DFT results

## Na$_2$LiTaNb$_2$O$_6$ (P6$_3$/mmc, No. 194)
r2SCAN meta-GGA results
κ-weighted median phonon MFP (r2SCAN, BTE, 300 K): 48.0 nm
average LTC at room temperature excluding isotope scattering, from r2SCAN Boltzmann transport calculations: 23.25 W/(m·K)
relative weight of four-phonon processes in the scattering of heat-conducting phonons at room temperature (r2SCAN Boltzmann transport): 7.3 %

## Ca$_6$FeN$_5$ (C2, No. 5)
r2SCAN meta-GGA results
κ-weighted median phonon MFP (r2SCAN, BTE, 300 K): 13.5 nm
relative weight of four-phonon processes in the scattering of heat-conducting phonons at room temperature (r2SCAN Boltzmann transport): 7.1 %

## Cu$_2$ZnSnTe$_2$Se$_2$ (C2, No. 5)
r2SCAN+rVV10 results
κ-weighted median phonon MFP (r2SCAN, BTE, 300 K): 129.1 nm
relative weight of four-phonon processes in the scattering of heat-conducting phonons at room temperature (r2SCAN Boltzmann transport): 14.6 %

## Ce$_2$AuP$_2$O (P$\bar{1}$, No. 2)
r2SCAN meta-GGA results
κ-weighted median phonon MFP (r2SCAN, BTE, 300 K): 49.5 nm
relative weight of four-phonon processes in the scattering of heat-conducting phonons at room temperature (r2SCAN Boltzmann transport): 5.6 %